Calculated properties

bilayer of GaSe-type GaInSe2 (Se-Ga-In-Se from the bottom) on ZrSe2 in AbC AbbA stacking, sites lettered from the bottom, anions in capitals, strained to a common lattice
functional: HSE06 on r²SCAN+rVV10 geometries
remark: not checked against measurements
E<sub>VBM</sub> − E<sub>vac</sub> (top-side vacuum, k at 0.14 of Γ→K): -6.455 eV
fraction of the VBM probability density in layer 1 from the bottom: 21 %
fraction of the VBM probability density in layer 2 from the bottom: 79 %
energy of the conduction band bottom at M with the top-side vacuum level set to zero: -5.256 eV
share of the CBM partial charge density in layer 1 from the bottom: 99 %
share of the CBM partial charge density in layer 2 from the bottom: 1 %

pseudomorphic Al<sub>0.25</sub>Ga<sub>0.75</sub>N layer on a GaN(0001) substrate, Ga atom (bonded to 3 N at 1.88 Å and 1 H at 1.95 Å; bonded to the added H; 4.3 Å into the GaN from the interface at the Ga face (0001) of GaN) at interstitial H (charge +1; 2.4 Å into the GaN from the interface at the Ga face (0001) of GaN) in a stack
functional: r²SCAN ΔSCF on HSE06 geometries
remark: atoms' shifts narrowly missed their lab check; one small model of the interface; the alloy is an ordered stand-in
shift in the gallium 2p core-electron binding energy from its mean inside the pristine GaN: 1.13 eV

bixbyite In2O3 (space group Ia-3), Hf on In's site next to Zn on In's site, charge 0, on the In site with 6 O at 2.13 to 2.23 Å and the In site with 6 O at 2.18 Å, atom: Hf with 6 O at 2.03 to 2.19 Å, part of the defect
functional: r²SCAN ΔSCF
remark: such values missed their lab check, which had only other elements; the frozen core may make Hf's shifts 10 to 20% too large
Hf 4f XPS chemical shift vs. Hf on the In site (q = +1): -0.49 eV
initial-state term of ΔE<sub>B</sub>(Hf 4f) (reference: Hf on the In site, defect charge +1): -0.48 eV
final-state component of the Hf 4f CLS (vs. Hf_In with q = +1): -0.01 eV

polar orthorhombic (Pca21) HfO<sub>2</sub> with Tm on 6.25% of the cation sites and compensating vacancies on 1.56% of the O sites, stress-free, one quasi-random Hf30Tm2O63 cell
functional: GGA-PBEsol
remark: not checked against measurements
average ion-clamped dielectric constant ε<sub>∞</sub>: 5.07

gaseous MgH(NEt2), name: (diethylamido)hydridomagnesium
functional: r²SCAN-D4//ωB97X-D3(BJ)
remark: not checked against measurements; the ion is at best metastable
EA (adiabatic): 0.25 eV
VDE (anion): 1.01 eV

wurtzite GaN (space group #186), gallium-site aluminum adjacent to gallium-site beryllium, charge -1
functional: r²SCAN
N Bader charge (one atom, 1.0 Å from the defect center): -1.94 e
N Bader charge (one atom, 2.0 Å from the defect center): -1.73 e
N Bader charge averaged over 2 atoms located 2.5 Å from the center of the defect: -1.81 e
Ga Bader charge averaged over 4 atoms located 2.7 Å from the center of the defect: 1.60 e
N Bader charge averaged over 2 atoms located 3.0 Å from the center of the defect: -1.73 e
N Bader charge (one atom, 3.3 Å from the defect center): -1.80 e

the gas-phase dissociation TaO(OH)(OtBu)2 → TaO(OH)(OtBu) + OtBu
functional: B2GP-PLYP-D3(BJ)//ωB97X-D3(BJ)
remark: not checked against measurements
BDE(0 K): 5.33 eV

initially unpassivated ruthenium (10-10) surface with sulfur adsorbed to an areal density of 8.7 atoms/nm², removal of one surface atom as Ru(g), 0.92 nm² cell
functional: r²SCAN+rVV10
remark: not checked against measurements; an upper bound; r2SCAN+rVV10's magnetism here may be an artefact
E<sub>removal</sub> (easiest site found, any ligands from the surface): 8.88 eV

4H-SiC, silicon-site calcium, 4H polytype, charge 0, spin 1, on the quasi-cubic site of Si, about Cs symmetry, nucleus: Ca with 5 C at 2.23 to 2.89 Å, part of the defect, 2.24 Å from the atom with the most spin
functional: r²SCAN on HSE06 geometries
C<sub>Q</sub>(⁴³Ca): 2.96 MHz
∫(ρ↑ − ρ↓) dV over the atom's Voronoi cell: 0.143 electrons

Bi3SbTe6 (space group R-3m), S on Te's site, an ordered alloy, on the 6c site with 3 Bi neighbours at a mean 3.07 Å, with the pure elements as reservoirs
functional: r²SCAN+rVV10 with HSE06 band edges
remark: not checked against measurements
defect formation enthalpy with the Fermi energy at midgap: -0.01 eV
q minimizing the formation energy E<sub>f</sub>(q) at E<sub>F</sub> = E<sub>g</sub>/2 above the VBM: 0.00 e

gas-phase dissociative ionization e⁻ + MnCp(CO)(NH3) → Mn(CO)(NH3)⁺ + Cp + 2 e⁻
functional: B2GP-PLYP-D3(BJ)//ωB97X-D3(BJ)
remark: not checked against measurements; a ground state's spin is unsure; spin-contaminated
minimum energy thermochemically required for the reaction at 0 K: 8.63 eV

a-HfO<sub>2</sub> (6.7 OH/nm²), C atom (in a molecule with no bond to the surface; bonded to 3 H and C; one of 2 alike) of intact adsorbed Ru(EtCp)2, coverage 0.84 per nm²
functional: HSE06 ΔSCF on r²SCAN+rVV10 geometries
remark: not checked against measurements; one small patch, and a learned potential made the glass
core-level C 1s binding-energy shift (relative to C bonded to 3 H and C in gaseous Ru(EtCp)2): -1.11 eV

hexagonal La2O3 (space group P-3m1), Ge on La's site, net spin 1 μB at charge 0 and 0 μB at charge -1, in a metastable form at charge -1
functional: HISS
remark: one charge is never the lowest (negative U)
configuration-coordinate difference ΔQ between the q = 0 and q = -1 equilibrium geometries: 4.94 amu^½ Å
largest atomic displacement between the 0 and -1 charge states: 0.65 Å

SiO2 on the polar faces of GaN, Si atom (bonded to 3 O at 1.60 to 1.72 Å and 1 N at 1.73 Å; 1.5 Å from the defect's centre; 1.0 Å into the amorphous SiO2 from the interface at the N face (000-1) of GaN) at an O vacancy (charge +2; 1.7 Å into the amorphous SiO2 from the interface at the N face (000-1) of GaN) in a stack
functional: HSE06 ΔSCF
remark: atoms' shifts narrowly missed their lab check; one small model of the interface; atoms move off their sites; the frozen core made Si's shifts 12% too large in test molecules
Si 2p BE shift vs. the same atom without the defect: 2.21 eV

(111)-oriented CoSi<sub>2</sub> with a bare surface ending in the atomic planes Si, Co, Si, reacted GaCl3 (split into Cl2Ga (on Co and Si) and Cl (on Co and Si)), coverage 0.91 per nm²
functional: r²SCAN on r²SCAN+rVV10 geometries
remark: other products may be lower
work function (WF) of the surface with the adsorbed species: 5.35 eV

amorphous 3:2:1 indium-gallium-zinc oxide, O atom (bonded to 3 In and 1 Ga at 1.89 to 2.37 Å), defect-free, quenched sample 7
functional: LAK on r²SCAN geometries
remark: such values missed their lab check; a learned potential made the glass
¹⁷O quadrupole coupling C_Q (eQV_zz/h): 3.44 MHz

SiH2Cl2 adsorbed on Cu(100), with half a layer of Cl in fourfold hollows (c(2×2)), coverage 0.99 per nm², intact
functional: r²SCAN+rVV10
net QTAIM charge of the adsorbate: 0.00 e
change in surface work function due to the adsorbate: -0.26 eV

two-Si-coordinated N dangling bond with extra F near the interface of Si<sub>3</sub>N<sub>4</sub> and the polar faces of GaN, 2.5 Å into the amorphous Si3N4 from interface 2, the N face, (000-1), of GaN against Si3N4
functional: TASK
remark: one site in one model; a lower structure may be missing; the passivant doesn't stay bonded at the defect; the defect moves or rebonds away from this site; the same calculation in HSE06 missed its lab check
+1/0 CTL relative to the GaN VBM: 1.95 eV

Al<sub>3</sub>Sc (space group #221), random substitution of aluminum by magnesium, 5.8 per 100 lattice sites, or 8% of the Al sites
functional: GGA-PBEsol
electronic density of states at the Fermi energy, N(E<sub>F</sub>): 0.33 states/(eV atom)

Pt(111)/m-HfO<sub>2</sub>(010)/Pt(111) MIM stack, Hf atom (bonded to 7 O at 2.03 to 2.57 Å; bonded to the added O; 2.9 Å into the monoclinic HfO2(010) from the electrode's outer plane) at interstitial O (1.9 Å into the monoclinic HfO2(010) from the electrode's outer plane) in a stack
functional: r²SCAN
remark: one small model of the interface
ground-state Bader charge of Hf: 2.70 e
increase in electron population on the core-hole atom from states within about 1 eV of the Fermi energy: 0.06

Ni(CH<sub>2</sub>CHCH<sub>2</sub>)<sub>2</sub>* dissociation to Ni(CH<sub>2</sub>CHCH<sub>2</sub>)(CH<sub>2</sub>CHCH)* + H* on the (100) face of Ni-terminated δ-Ni<sub>2</sub>Si, axes chosen so that b < a < c, carrying 13.4 Si per nm², 1.05 nm² cell
functional: harmonic transition-state theory on rev-vdW-DF2
remark: this method missed its lab check on clean surfaces' barriers; the surface itself rearranges; may be too fast, as any rise to the separated fragments isn't counted
decadic logarithm of the forward rate coefficient in s⁻¹ at 200 °C: 1.2
decadic logarithm of the forward rate coefficient in s⁻¹ at 300 °C: 3.3
decadic logarithm of the forward rate coefficient in s⁻¹ at 400 °C: 4.8
common logarithm of the reaction probability per molecule striking the surface from the gas at 300 °C: 0.0

gas-phase oxidative addition WCp2 + GeH4 → WH(GeH3)Cp2
functional: ωB97X-D3(BJ)
remark: spin-contaminated
activation entropy at 298 K and 1 bar relative to the separated reactants on the singlet surface: -126.5 J/(mol K)
zero-point vibrational energy contribution to the enthalpy of activation from separated reactants along the singlet path: 2.5 kJ/mol

Nb<sub>2</sub>N (space group #162), interstitial fluorine, most stable site, F taken from HF with release of H2
functional: PBEsol on rescaled r²SCAN geometries
remark: not checked against measurements
dissolution energy neglecting zero-point vibrations: 2.40 eV
energy of solution corrected for zero-point vibrations using r2SCAN frequencies: 2.37 eV

surface reaction W(CH<sub>3</sub>)<sub>6</sub>* → W(CH<sub>3</sub>)<sub>5</sub>* + CH<sub>3</sub>* over Si-terminated tetragonal WSi<sub>2</sub>(112) pre-covered by 14.5 Si atoms per square nanometre, 1.24 nm² cell
functional: rev-vdW-DF2
remark: the search may have missed a lower arrangement of the layer
W-C separation at the saddle point for the dissociating bond: 2.47 Å
magnitude of the TS imaginary frequency with the slab atoms held fixed: 449 cm⁻¹
total net Bader charge of the adsorbed species in the TS geometry: -0.05 e
ZPE correction to the forward barrier: -0.02 eV

BeO (space group P63mc), wurtzite structure
functional: r²SCAN
O Bader charge in its OBe_4 coordination unit: -1.74 e
Be Bader charge in its BeO_4 coordination unit: 1.74 e

zinc blende GaP (space group #216), interstitial gold, in the lowest form on its migration path
functional: HSE
remark: a rival form or path lies close; not checked against measurements
relaxation volume ΔV<sub>rel</sub> of the +1 charge state, Fermi energy at the valence band edge: 23.7 Å^3
relaxation volume (charge state +1, electron reservoir at the CBM): 20.5 Å^3

reaction Al(CH<sub>3</sub>)<sub>2</sub>I* → Al(CH<sub>3</sub>)<sub>2</sub>* + I* on Al-terminated D023-ZrAl<sub>3</sub>(110)
functional: harmonic transition-state theory on optB88-vdW//rev-vdW-DF2
remark: the same calculation in rev-vdW-DF2 missed its lab check on barriers
decadic logarithm of the forward rate coefficient in s⁻¹ at 200 °C: 11.9
decadic logarithm of the forward rate coefficient in s⁻¹ at 300 °C: 12.0
decadic logarithm of the forward rate coefficient in s⁻¹ at 400 °C: 12.1
log₁₀(k_−1/s⁻¹), reverse step, per site with θ = 1 for each reacting adsorbate, T = 300 °C: 9.4
common logarithm of the reaction probability per molecule striking the surface from the gas at 300 °C: 0.0

NbSi<sub>2</sub> (space group #180), silicon-site platinum
functional: RPBE on r²SCAN geometries
remark: not checked against measurements
defect formation energy of dissolved Pt, chemical potentials fixed by bulk Pt and bulk Si: 0.75 eV

wurtzite ZnO (space group P63mc), interstitial Na, charge +1, no free-carrier scattering, 1e20 defects/cm³, averaged over directions
functional: r²SCAN + T-matrix and Boltzmann transport
remark: this method missed its lab check on dopants that give free carriers; the defect's scattering is probably a little low
lattice thermal conductivity (T = 300 K, boundary mean free path Λ<sub>b</sub> = 20 nm): 8.62 W/m-K
lattice thermal conductivity (T = 300 K, boundary mean free path Λ<sub>b</sub> = 100 nm): 15.2 W/m-K
lattice thermal conductivity (T = 300 K, boundary mean free path Λ<sub>b</sub> = 1000 nm): 24.3 W/m-K

GaAlAs<sub>2</sub> in the P-4m2 structure with 3.12% substitution of Ga by Si (3.4×10²⁰ cm⁻³), ordered alloy, periodic array of neutral dopants, at the undoped r2SCAN lattice, no spin-orbit coupling
functional: LAK on r²SCAN geometries
remark: the same calculation in HSE06 missed its lab check
optical bandgap increase with E<sub>F</sub> raised rigidly in the undoped host bands to give the same electron count: 0.184 eV
optical effective mass m*<sub>opt</sub> from rigidly filling the undoped host's conduction band with as many electrons: 0.311 m0
unscreened Drude plasma frequency of the pure host with equivalent rigid-band electron doping: 1.23 eV

Si (space group #227), substitutional Ta on the Si site at a perfect 60° dislocation, Burgers vector 1/2⟨110⟩, line along ⟨110⟩, glide plane (111), core structure: glide set, with a 5/7 ring and its core atoms paired along the line, one defect per 15.4 Å of line
functional: r²SCAN
remark: this method missed its lab check
defect–dislocation interaction energy at defect charge q = +1, with attraction counted as positive: 2.00 eV
defect–dislocation interaction energy at defect charge q = 0, with attraction counted as positive: 1.75 eV

antipolar orthorhombic (Pbca) Hf0.5Zr0.5O2 with Ca on 6.25% of the cation sites and compensating vacancies on 3.12% of the O sites, clamped to the polar phase's (111) plane at -2% biaxial strain, in its own lowest orientation, one quasi-random Hf15Zr15Ca2O62 cell
functional: LDA
remark: not checked against measurements
energy relative to the polar orthorhombic Pca2_1 film: -20.2 meV per formula unit